Calculated properties

According to hybrid DFT (HSE06), Al adatom on a freestanding SnO monolayer (remark: the same atoms are lower as another defect; such sites, shapes and spins missed their lab check) has a distance from the Al atom to its nearest neighbour, O (charge -1) of 1.79 Å, a Bader charge of the Al atom (charge -1) of 1.83 e, a net spin moment (charge -2) of 1 μB, a distance from the Al atom to its nearest neighbour, O (charge -2) of 1.82 Å, a height of the Al atom above the sheet's outer atomic plane (charge -2) of 0.71 Å and a Bader charge of the Al atom (charge -2) of 1.04 e.
According to hybrid DFT (HSE06), the Al_{i} defect in hexagonal lanthanum oxide (remark: this charge state isn't settled) has a distance from the Al atom to its nearest neighbour, O (charge 0) of 1.81 Å and a distance from the Al atom to its nearest neighbour, O (charge -1) of 1.80 Å.